Relaxed structures from a DFT study of these cases:
- an As vacancy with added 2 F near the interface of Al2O3 on cation-terminated In0.5Ga0.5As(001)
- an As vacancy near the interface of Al2O3 on cation-terminated In0.5Ga0.5As(001)

They can include metastable forms and reference structures, such as a clean host or a free molecule. Learned potentials proposed many of the starting structures, and made any amorphous part.

A periodic cell (Al58As47F2Ga28H2In28O98, net moment 1 μB), relaxed in r2SCAN:
263
Lattice="11.849 0 0 0 11.7451 0 0.4268 0.5867 31.418" pbc="T T T"
In 6.544 5.633 0.022
In 0.474 0.122 0.055
Ga 9.115 3.143 0.104
O 7.895 10.601 0.126
Ga 2.674 3.325 0.246
In 11.45 6.609 0.275
In 6.153 0.07 0.453
Ga 2.926 9.184 0.857
Ga 8.993 9.283 0.85
As 4.396 4.758 1.521
As 7.662 1.825 1.659
As 10.271 4.726 1.668
As 1.688 1.683 1.829
As 1.562 7.488 1.833
As 7.546 7.483 1.75
As 10.562 10.795 1.886
As 4.438 10.648 2.006
In 0.065 3.239 3.134
In 5.939 3.286 3.082
Ga 9.035 0.384 3.227
Ga 3.121 6.107 3.193
Ga 8.898 6.093 3.251
In 6.014 8.982 3.29
In 0.097 9.135 3.323
Ga 3.021 0.369 3.397
As 1.701 4.671 4.64
As 7.647 10.566 4.631
As 4.475 1.821 4.724
As 10.317 1.861 4.72
As 7.533 4.65 4.7
As 4.345 7.617 4.742
As 10.309 7.596 4.682
As 1.698 10.571 4.8
In 6.048 0.27 6.147
In 0.109 6.161 6.134
Ga 8.967 9.1 6.137
In 11.9 0.337 6.171
Ga 3.051 3.25 6.156
Ga 8.932 3.251 6.195
In 5.987 6.159 6.179
Ga 3.037 9.107 6.242
As 1.678 1.799 7.622
As 10.334 4.714 7.623
As 7.589 7.658 7.621
As 10.31 10.577 7.619
As 7.596 1.758 7.664
As 4.39 4.699 7.652
As 1.654 7.64 7.672
As 4.425 10.587 7.651
Ga 3.033 0.325 9.081
Ga 8.967 0.285 9.113
In 5.988 3.235 9.128
In 11.921 3.245 9.112
Ga 3.031 6.161 9.108
Ga 8.968 6.188 9.072
In 5.99 9.098 9.127
In 11.893 9.135 9.123
As 4.383 1.764 10.59
As 10.34 1.758 10.586
As 1.654 4.729 10.587
As 7.602 4.74 10.558
As 4.393 7.606 10.582
As 10.319 7.62 10.579
As 7.596 10.567 10.582
As 1.631 10.655 10.559
Ga 2.947 9.087 11.942
In 6.032 0.328 12.048
Ga 3.032 3.269 12.027
Ga 8.969 3.261 11.998
Ga 8.94 9.07 12.03
In 11.933 0.354 12.14
In 6.006 6.168 12.095
In 11.945 6.213 12.093
As 4.36 10.519 13.344
As 7.63 1.84 13.492
As 4.402 4.66 13.524
As 10.326 4.706 13.526
As 10.292 10.527 13.491
As 1.656 1.93 13.613
As 7.619 7.623 13.584
As 1.68 7.684 13.554
Ga 3.052 12.002 14.768
Ga 8.951 0.292 14.892
In 5.914 9.129 14.906
In 5.967 3.205 15.016
Ga 2.932 5.994 15.033
In 11.803 9.028 15.01
Ga 8.963 6.08 15.058
In 11.742 3.245 15.165
As 1.609 10.673 16.232
As 4.588 1.373 16.298
As 7.422 10.759 16.302
As 4.467 7.497 16.377
As 7.63 4.554 16.545
As 10.33 1.529 16.551
As 10.333 7.504 16.627
F 12.016 4.716 16.723
F 2.879 4.322 16.801
Ga 2.874 8.963 17.396
Ga 8.737 9.148 17.496
Ga 3.256 2.753 17.668
In 6.398 6.462 17.813
In 0.469 0.49 18.023
Ga 8.868 2.834 18.018
O 1.503 7.874 18.146
In 6.111 0.364 18.307
In 12.052 6.218 18.29
O 7.393 8.17 18.408
O 1.652 2.196 18.489
O 7.857 1.498 18.939
O 4.465 3.261 18.979
H 9.635 3.73 19.028
O 2.813 9.936 19.073
O 8.762 10.187 19.127
O 3.481 5.992 19.496
O 4.313 0.672 19.587
Al 1.35 8.899 19.57
O 0.753 4.695 19.666
O 5.74 10.244 19.677
Al 4.664 4.795 19.786
O 6.153 5.795 19.809
Al 7.245 9.304 19.774
O 11.521 9.345 19.829
O 11.7 11.784 19.948
Al 1.194 3.019 19.987
Al 4.034 10.748 20.118
Al 10.223 10.667 20.122
O 11.749 6.97 20.457
Al 4.415 2.211 20.588
Al 8.051 1.471 20.755
O 11.53 2.543 20.777
O 6.308 2.169 20.924
O 2.271 8.259 20.939
O 2.63 2.952 21.033
Al 3.161 6.781 20.964
O 9.626 0.514 21.108
Al 0.495 5.53 21.204
O 7.23 8.214 21.206
Al 11.015 8.363 21.342
O 4.804 4.003 21.392
Al 6.247 6.704 21.365
O 9.615 9.57 21.416
O 8.602 3.101 21.495
Al 11.48 0.879 21.624
O 3.211 10.584 21.772
Al 10.34 3.294 21.91
Al 6.74 3.682 21.919
O 2.154 5.642 21.944
O 7.396 11.906 21.919
O 4.595 6.926 21.982
O 4.336 1.164 22.174
O 11.004 4.918 22.203
O 1.305 0.926 22.372
Al 3.108 4.075 22.414
O 6.968 5.433 22.372
Al 2.184 9.216 22.443
O 9.921 7.405 22.474
Al 8.522 8.565 22.505
O 0.369 9.044 22.519
Al 6.027 1.071 22.607
Al 9.033 11.486 22.799
Al 2.904 12.06 22.826
O 10.913 11.446 23.016
O 11.06 2.307 23.204
O 6.556 2.686 23.366
Al 10.323 6.029 23.472
O 1.653 3.743 23.595
O 2.914 8.09 23.624
O 4.19 4.751 23.689
O 8.595 9.968 23.68
Al 1.103 2.053 23.78
Al 3.852 6.558 23.798
O 7.638 7.692 23.838
Al 11.85 10.228 23.809
O 8.88 1.169 23.937
O 1.843 10.337 24.042
Al 7.315 5.991 24.05
O 8.995 5.18 24.234
O 2.838 1.272 24.354
O 11.794 6.356 24.426
O 6.215 12.191 24.374
Al 7.373 1.766 24.602
Al 1.226 5.103 24.718
O 5.322 6.804 24.732
Al 10.357 1.673 24.877
Al 8.212 8.939 25.103
Al 2.444 8.982 25.083
O 12.132 1.448 25.215
Al 5.078 4.643 25.233
O 6.841 4.78 25.248
O 2.669 5.941 25.247
O 11.063 9.555 25.228
O 6.39 9.538 25.394
O 9.511 7.566 25.555
Al 8.578 4.135 25.701
Al 11.441 7.767 25.695
O 10.28 3.353 25.758
Al 3.729 1.456 25.88
Al 5.434 8.152 25.894
Al 6.111 11.217 25.854
O 4.664 3.02 25.958
O 7.871 2.514 26.067
O 1.284 8.315 26.199
O 3.766 8.758 26.205
O 9.787 0.493 26.259
O 1.073 4.299 26.299
O 4.605 11.798 26.538
O 8.626 9.699 26.697
Al 10.322 10.503 26.693
Al 0.771 1.05 26.831
O 4.572 5.355 26.899
Al 2.657 5.106 27.013
O 11.181 6.564 27.045
O 2.426 1.49 27.117
Al 11.452 3.667 27.078
Al 9.416 6.646 27.055
O 6.61 7.464 27.079
O 12.131 11.174 27.055
O 8.773 5.029 27.25
O 6.979 12.048 27.201
Al 8.497 1.264 27.357
Al 2.632 8.098 27.588
Al 4.895 3.659 27.729
O 11.578 2.07 27.857
O 1.953 6.453 27.976
Al 7.661 8.83 28.034
Al 5.636 6.325 28.124
O 3.14 3.81 28.202
O 10.851 9.451 28.209
Al 12.144 6.206 28.448
O 4.199 7.559 28.396
O 6.085 9.703 28.438
Al 5.444 12.103 28.352
O 4.946 2.09 28.465
O 8.859 2.655 28.535
O 6.311 4.604 28.465
O 8.897 7.457 28.465
Al 12.236 10.423 28.619
Al 8.057 4.21 28.718
O 11.78 4.495 28.677
O 1.986 9.526 28.681
Al 3.11 1.956 28.753
O 9.26 12.038 28.807
O 3.739 11.902 29.141
Al 10.564 1.43 29.215
Al 5.216 8.561 29.429
Al 10.02 8.473 29.46
O 8.461 9.494 29.521
O 6.208 7.107 29.744
O 11.463 7.184 29.679
O 11.766 11.783 29.711
Al 3.046 10.474 29.758
Al 8.098 11.154 29.784
O 6.543 12.025 29.827
O 1.747 2.138 29.912
Al 0.66 3.54 30.017
O 8.352 4.747 30.431
O 10.913 2.685 30.567
O 4.198 9.379 30.583
H 4.145 3.268 30.695
O 1.504 4.663 31.062
O 10.477 8.813 31.183
O 2.152 10.786 31.239

A periodic cell (Al58As47F2Ga28H2In28O98, net moment 1 μB), relaxed in r2SCAN:
263
Lattice="11.849 0 0 0 11.7451 0 0.4268 0.5867 31.418" pbc="T T T"
In 0.469 0.136 0.048
In 6.535 5.643 0.017
Ga 9.107 3.154 0.099
O 7.878 10.608 0.128
Ga 2.663 3.341 0.242
In 11.452 6.61 0.269
In 6.144 0.084 0.454
Ga 2.914 9.197 0.847
Ga 8.985 9.292 0.841
As 4.385 4.775 1.517
As 7.654 1.839 1.656
As 10.26 4.737 1.664
As 7.536 7.494 1.742
As 1.679 1.697 1.824
As 1.555 7.5 1.827
As 10.552 10.81 1.876
As 4.425 10.661 2
In 0.054 3.251 3.127
In 5.929 3.302 3.073
Ga 9.028 0.398 3.219
Ga 3.112 6.124 3.188
Ga 8.888 6.107 3.242
In 6.003 8.997 3.28
In 0.088 9.15 3.309
Ga 3.011 0.383 3.391
As 1.689 4.688 4.631
As 7.638 10.58 4.62
As 4.464 1.839 4.713
As 10.307 1.876 4.717
As 7.522 4.666 4.691
As 4.336 7.634 4.736
As 10.301 7.612 4.669
As 1.686 10.585 4.79
In 6.042 0.29 6.131
Ga 3.042 3.272 6.142
In 0.096 6.177 6.124
Ga 8.964 9.118 6.123
In 11.89 0.35 6.162
Ga 8.919 3.268 6.187
In 5.979 6.176 6.169
Ga 3.027 9.126 6.232
As 1.667 1.824 7.604
As 4.383 4.716 7.641
As 10.317 4.735 7.616
As 7.587 7.675 7.605
As 4.416 10.613 7.635
As 10.301 10.593 7.613
As 7.585 1.776 7.656
As 1.642 7.655 7.66
Ga 8.958 0.305 9.104
Ga 3.033 0.365 9.056
In 5.979 3.254 9.121
In 11.9 3.257 9.097
Ga 3.021 6.179 9.091
Ga 8.957 6.212 9.069
In 5.998 9.13 9.096
In 11.882 9.144 9.115
As 4.4 7.634 10.539
As 1.62 10.705 10.514
As 4.377 1.787 10.59
As 10.326 1.773 10.581
As 1.645 4.734 10.565
As 7.598 4.753 10.555
As 10.307 7.638 10.58
As 7.583 10.595 10.572
Ga 3.004 9.192 11.845
Ga 2.982 3.257 12.022
Ga 8.972 3.279 12.01
Ga 8.918 9.095 12.023
In 6.035 0.361 12.053
In 11.918 0.368 12.137
In 6.002 6.193 12.066
In 11.934 6.199 12.072
As 4.363 10.559 13.348
As 1.638 7.862 13.372
As 7.61 1.88 13.511
As 4.367 4.686 13.49
As 10.344 4.705 13.544
As 10.269 10.555 13.48
As 1.625 1.925 13.635
As 7.594 7.646 13.565
Ga 3.089 6.398 14.672
Ga 3.001 11.977 14.799
Ga 8.956 0.332 14.91
In 5.921 9.167 14.916
In 5.938 3.254 15.045
Ga 8.98 6.129 15.032
In 11.731 9.014 15.016
In 11.78 3.288 15.251
F 1.538 5.702 15.516
As 1.601 10.561 16.245
As 4.577 1.371 16.285
As 7.462 10.746 16.32
As 4.464 7.519 16.374
As 7.675 4.54 16.521
As 10.386 1.488 16.607
As 10.409 7.389 16.625
F 2.592 4.255 17.255
Ga 2.842 8.883 17.528
Ga 8.785 9.069 17.487
In 0.865 5.604 17.692
Ga 3.261 2.589 17.802
In 6.418 6.414 17.786
Ga 8.889 2.789 18.039
O 1.489 7.632 18.12
In 0.529 12.048 18.103
In 6.128 12.08 18.323
O 7.375 8.144 18.376
O 1.664 2.026 18.599
O 7.86 1.475 18.956
O 4.505 3.22 19.007
H 9.61 3.724 19.042
O 3.046 9.913 18.984
O 8.761 10.136 19.116
O 3.495 5.96 19.48
O 4.339 0.678 19.591
O 0.812 4.614 19.646
Al 0.925 8.243 19.652
O 5.827 10.294 19.708
Al 4.68 4.765 19.791
O 6.159 5.777 19.794
O 11.334 9.219 19.794
Al 7.26 9.276 19.756
Al 1.211 2.933 20.046
O 11.699 11.668 20.013
Al 10.181 10.63 20.131
Al 4.081 10.729 20.101
Al 4.445 2.185 20.627
O 11.846 7.029 20.623
Al 8.05 1.449 20.775
O 11.523 2.489 20.784
O 2.267 8.242 20.842
O 6.318 2.149 20.949
Al 3.185 6.776 20.944
O 9.62 0.503 21.109
O 2.66 2.914 21.067
Al 0.523 5.486 21.15
O 7.23 8.194 21.197
O 4.823 3.995 21.405
Al 6.255 6.683 21.35
Al 10.927 8.384 21.435
O 8.602 3.086 21.503
O 9.557 9.624 21.497
Al 11.47 0.831 21.635
O 3.227 10.572 21.751
Al 10.34 3.269 21.904
Al 6.752 3.664 21.931
O 2.181 5.618 21.913
O 7.398 11.89 21.946
O 4.607 6.926 21.967
O 11.003 4.908 22.143
O 4.345 1.131 22.198
Al 2.17 9.213 22.345
O 1.297 0.909 22.38
Al 3.12 4.067 22.421
O 6.983 5.422 22.364
O 9.854 7.398 22.491
Al 8.453 8.576 22.543
O 0.351 9.088 22.501
Al 6.032 1.051 22.634
Al 9.024 11.457 22.81
Al 2.898 12.024 22.839
O 10.899 11.456 23.052
O 11.06 2.321 23.222
O 6.558 2.679 23.383
Al 10.331 5.999 23.43
O 1.648 3.745 23.589
O 2.878 8.084 23.562
O 4.187 4.757 23.689
O 8.554 9.965 23.727
Al 1.104 2.05 23.779
Al 3.828 6.561 23.782
Al 11.87 10.254 23.821
O 8.878 1.162 23.943
O 7.589 7.687 23.863
Al 7.348 5.972 24.035
O 1.858 10.36 24.016
O 9.011 5.164 24.22
O 2.836 1.279 24.354
O 11.778 6.351 24.404
O 6.217 12.188 24.396
Al 7.378 1.76 24.615
Al 1.215 5.102 24.71
O 5.274 6.798 24.751
Al 10.357 1.67 24.875
Al 2.436 8.977 25.031
Al 8.183 8.932 25.136
O 12.132 1.447 25.217
Al 5.077 4.688 25.234
O 6.847 4.798 25.249
O 2.652 5.949 25.235
O 11.057 9.561 25.221
O 6.371 9.54 25.419
O 9.488 7.574 25.562
Al 8.582 4.135 25.704
Al 11.425 7.77 25.677
O 10.276 3.351 25.764
Al 3.726 1.477 25.877
Al 5.413 8.15 25.899
Al 6.103 11.22 25.875
O 4.656 3.048 25.958
O 7.866 2.521 26.077
O 1.275 8.319 26.159
O 3.746 8.773 26.172
O 9.781 0.497 26.268
O 1.064 4.308 26.296
O 4.601 11.822 26.552
O 8.617 9.705 26.716
Al 10.315 10.506 26.69
Al 0.768 1.056 26.834
O 4.56 5.373 26.906
Al 2.646 5.119 27.006
O 11.174 6.577 27.036
O 2.421 1.506 27.118
Al 11.448 3.672 27.078
Al 9.408 6.654 27.06
O 6.607 7.471 27.081
O 12.124 11.18 27.052
O 6.973 12.057 27.217
O 8.773 5.035 27.25
Al 8.493 1.27 27.364
Al 2.619 8.119 27.557
Al 4.884 3.677 27.725
O 11.576 2.078 27.861
O 1.946 6.474 27.961
Al 7.656 8.833 28.048
Al 5.627 6.337 28.122
O 3.127 3.827 28.202
O 10.846 9.458 28.211
Al 12.139 6.22 28.437
O 4.192 7.589 28.368
Al 5.433 12.13 28.357
O 4.936 2.113 28.473
O 8.857 2.664 28.541
O 6.306 4.617 28.46
O 8.891 7.458 28.477
O 6.09 9.712 28.454
Al 12.228 10.433 28.616
Al 8.05 4.218 28.715
O 11.774 4.509 28.673
O 1.979 9.54 28.665
Al 3.101 1.975 28.753
O 9.25 12.048 28.819
O 3.729 11.921 29.147
Al 10.556 1.44 29.216
Al 5.201 8.572 29.424
Al 10.018 8.48 29.464
O 8.461 9.499 29.534
O 6.181 7.112 29.746
O 11.461 7.192 29.675
Al 3.035 10.487 29.748
O 11.761 11.795 29.708
Al 8.081 11.159 29.783
O 6.53 12.04 29.832
O 1.74 2.156 29.916
Al 0.651 3.557 30.015
O 8.341 4.757 30.429
O 10.906 2.698 30.567
O 4.182 9.388 30.576
H 4.137 3.289 30.693
O 1.492 4.682 31.062
O 10.477 8.818 31.186
O 2.138 10.794 31.23

A periodic cell (Al58As47F2Ga28H2In28O98, charge -1), relaxed in r2SCAN:
263
Lattice="11.849 0 0 0 11.7451 0 0.4268 0.5867 31.418" pbc="T T T"
In 6.538 5.64 0.025
In 0.476 0.131 0.059
Ga 9.113 3.151 0.106
O 7.878 10.599 0.132
Ga 2.67 3.34 0.254
In 11.456 6.607 0.276
In 6.149 0.082 0.461
Ga 8.989 9.287 0.849
Ga 2.92 9.196 0.853
As 4.389 4.777 1.524
As 7.657 1.84 1.66
As 10.264 4.735 1.671
As 1.68 1.698 1.833
As 1.558 7.503 1.833
As 7.538 7.494 1.75
As 10.554 10.808 1.88
As 4.427 10.662 2.007
In 0.057 3.253 3.144
In 5.933 3.304 3.085
Ga 9.032 0.399 3.229
Ga 3.116 6.128 3.199
Ga 8.892 6.11 3.253
In 6.007 9 3.293
In 0.091 9.153 3.321
Ga 3.014 0.385 3.403
As 1.692 4.696 4.64
As 7.64 10.587 4.628
As 4.467 1.843 4.722
As 10.307 1.877 4.727
As 7.524 4.671 4.7
As 4.338 7.637 4.745
As 10.303 7.617 4.677
As 1.687 10.589 4.801
In 6.045 0.298 6.149
In 0.099 6.187 6.141
Ga 8.967 9.127 6.137
In 11.892 0.355 6.183
Ga 3.045 3.281 6.155
Ga 8.92 3.273 6.203
In 5.981 6.181 6.188
Ga 3.026 9.13 6.249
As 1.666 1.84 7.611
As 10.323 4.739 7.622
As 7.591 7.685 7.612
As 4.414 10.622 7.642
As 10.3 10.6 7.627
As 7.582 1.789 7.67
As 4.382 4.723 7.655
As 1.637 7.668 7.677
Ga 8.962 0.323 9.126
Ga 3.031 0.38 9.069
In 11.904 3.27 9.124
Ga 3.014 6.183 9.114
Ga 8.967 6.222 9.08
In 5.999 9.141 9.108
In 11.881 9.161 9.148
In 5.976 3.264 9.152
As 4.392 7.65 10.539
As 1.601 10.752 10.527
As 4.363 1.797 10.607
As 10.328 1.79 10.601
As 1.645 4.74 10.595
As 7.615 4.762 10.557
As 10.314 7.636 10.597
As 7.581 10.611 10.576
Ga 2.989 9.225 11.833
Ga 8.993 3.31 12.05
Ga 8.921 9.11 12.026
In 6.03 0.376 12.068
Ga 2.952 3.238 12.079
In 6.013 6.207 12.051
In 11.928 6.193 12.124
In 11.933 0.435 12.201
As 4.339 10.584 13.345
As 1.646 7.895 13.358
As 7.614 1.89 13.515
As 4.4 4.685 13.464
As 10.277 10.566 13.472
As 10.361 4.691 13.605
As 7.574 7.676 13.551
As 1.564 2.005 13.748
Ga 3.163 6.442 14.608
Ga 2.964 12.002 14.801
Ga 8.951 0.323 14.908
In 5.901 9.196 14.911
Ga 8.987 6.179 15.02
In 11.72 9.024 15.03
In 5.946 3.264 15.059
F 1.659 5.758 15.449
In 11.785 3.507 15.564
As 4.586 1.358 16.276
As 1.616 10.538 16.269
As 7.435 10.761 16.309
As 4.492 7.518 16.352
As 7.702 4.54 16.518
As 10.373 1.476 16.568
As 10.378 7.43 16.643
F 2.771 4.285 17.245
Ga 8.753 9.08 17.442
Ga 2.824 8.798 17.528
In 0.851 5.437 17.597
Ga 3.288 2.584 17.79
In 6.424 6.397 17.777
Ga 8.898 2.743 18.031
O 1.476 7.523 18.104
In 0.492 12.073 18.061
In 6.121 12.062 18.317
O 7.364 8.137 18.366
O 1.678 2.027 18.584
O 7.85 1.452 18.965
O 4.53 3.17 19.029
H 9.612 3.676 19.045
O 3.122 9.812 18.975
O 8.771 10.115 19.105
O 3.549 5.933 19.483
O 4.334 0.635 19.598
Al 0.899 8.143 19.624
O 0.852 4.583 19.668
Al 7.276 9.255 19.749
O 5.857 10.286 19.732
Al 4.716 4.725 19.789
O 6.197 5.738 19.797
O 11.346 9.171 19.799
Al 1.235 2.907 20.05
O 11.708 11.631 19.99
Al 10.194 10.588 20.11
Al 4.098 10.681 20.092
Al 4.449 2.139 20.631
O 11.826 6.98 20.646
Al 8.058 1.419 20.774
O 11.544 2.451 20.791
O 2.244 8.187 20.827
Al 3.205 6.747 20.93
O 6.322 2.11 20.968
O 9.633 0.477 21.104
O 2.679 2.874 21.083
Al 0.544 5.448 21.155
O 7.246 8.167 21.195
Al 6.27 6.656 21.342
O 4.844 3.969 21.415
Al 10.935 8.355 21.439
O 8.612 3.055 21.509
O 9.568 9.6 21.495
Al 11.488 0.784 21.604
O 3.224 10.532 21.741
Al 10.354 3.233 21.903
Al 6.758 3.638 21.933
O 2.206 5.595 21.921
O 4.623 6.912 21.967
O 7.417 11.867 21.96
O 4.355 1.085 22.209
O 11.018 4.872 22.15
Al 2.168 9.172 22.317
O 1.302 0.875 22.38
Al 3.142 4.042 22.42
O 6.997 5.399 22.368
O 9.859 7.375 22.504
Al 8.461 8.555 22.541
O 0.356 9.058 22.513
Al 6.044 1.027 22.635
Al 9.042 11.435 22.804
Al 2.9 11.982 22.843
O 10.913 11.435 23.044
O 11.072 2.316 23.241
O 6.569 2.66 23.391
Al 10.347 5.969 23.423
O 1.663 3.721 23.592
O 2.88 8.064 23.554
O 4.2 4.741 23.691
O 8.569 9.944 23.727
Al 1.105 2.028 23.77
Al 3.836 6.543 23.764
Al 11.883 10.237 23.82
O 7.592 7.67 23.869
O 8.897 1.137 23.951
Al 7.372 5.951 24.03
O 1.87 10.348 24.015
O 9.027 5.147 24.227
O 2.841 1.255 24.355
O 11.787 6.329 24.407
O 6.232 12.17 24.405
Al 7.396 1.74 24.613
Al 1.227 5.078 24.707
O 5.266 6.782 24.759
Al 10.369 1.659 24.879
Al 2.444 8.96 25.019
Al 8.191 8.918 25.136
O 12.143 1.43 25.222
Al 5.085 4.693 25.237
O 2.66 5.93 25.236
O 11.068 9.55 25.224
O 6.858 4.793 25.255
O 6.378 9.528 25.424
O 9.495 7.564 25.568
Al 8.59 4.121 25.711
Al 11.433 7.754 25.672
O 10.282 3.337 25.778
Al 3.733 1.47 25.873
Al 5.418 8.136 25.896
Al 6.113 11.21 25.883
O 4.66 3.046 25.962
O 7.873 2.506 26.077
O 1.284 8.305 26.153
O 3.752 8.764 26.168
O 1.07 4.295 26.3
O 9.792 12.232 26.28
O 4.613 11.819 26.559
O 8.625 9.695 26.716
Al 10.325 10.494 26.69
Al 0.779 1.045 26.836
O 4.566 5.368 26.915
Al 2.651 5.111 27.004
O 11.181 6.57 27.041
O 2.431 1.498 27.12
Al 11.458 3.66 27.084
Al 9.416 6.646 27.064
O 6.611 7.463 27.085
O 12.135 11.17 27.058
O 6.984 12.046 27.228
O 8.779 5.028 27.255
Al 8.502 1.263 27.37
Al 2.625 8.112 27.552
Al 4.888 3.671 27.726
O 11.588 2.067 27.869
O 1.952 6.467 27.962
Al 7.662 8.826 28.048
Al 5.631 6.331 28.127
O 3.132 3.821 28.205
O 10.851 9.451 28.216
Al 12.147 6.213 28.441
O 4.196 7.586 28.37
Al 5.439 12.128 28.36
O 4.943 2.11 28.48
O 8.858 2.66 28.544
O 6.312 4.611 28.465
O 8.896 7.451 28.481
O 6.097 9.704 28.458
Al 12.235 10.424 28.621
Al 8.055 4.214 28.72
O 11.782 4.501 28.678
O 1.986 9.532 28.668
Al 3.107 1.97 28.755
O 9.256 12.046 28.833
O 3.735 11.914 29.149
Al 10.569 1.428 29.223
Al 5.206 8.567 29.427
Al 10.023 8.474 29.468
O 8.466 9.494 29.534
O 11.467 7.186 29.679
Al 3.042 10.481 29.75
O 11.77 11.785 29.716
O 6.183 7.105 29.751
Al 8.083 11.153 29.788
O 6.532 12.034 29.838
O 1.747 2.149 29.92
Al 0.66 3.55 30.02
O 8.348 4.755 30.433
O 10.914 2.692 30.571
O 4.188 9.384 30.58
H 4.14 3.285 30.703
O 1.5 4.678 31.063
O 10.48 8.813 31.189
O 2.145 10.791 31.231
